Calculated properties

- bare WC(0001), ending in W versus amorphous HfO2 with 6.7 OH per nm², initial uptake of tetrakis(dimethylamido)hafnium with no inhibitor, P_prec = 10 Pa: transition-state theory on r²SCAN+rVV10 (no better than guessing on published processes) (remark: this method missed its lab check on sticking probabilities; first steps on ideal surfaces, not a film's selectivity; one patch of a glass that a learned potential made; this approach missed its lab check on selectivity; uptake on WC(0001) may be too high) log₁₀(r(WC(0001))/r(HfO2)), T = 150 °C 0.0, log₁₀(r(WC(0001))/r(HfO2)), T = 250 °C 0.0, log₁₀(r(WC(0001))/r(HfO2)), T = 350 °C 0.0